Calculated properties

- Hg3As2Cl2 (P-1), neutral v_Cl, 35-atom host supercell: DD-r2SCANH calculated HOMO-LUMO gap 1.226 eV, M_tot per cell 1 Bohr magnetons, largest atomic spin magnetic moment 0.373 Bohr magnetons
- AlZn2Pt5 (Pbam): rev-vdW-DF2 D(E) averaged from about 0.4 eV below to about 0.4 eV above EF 0.389 states/eV per atom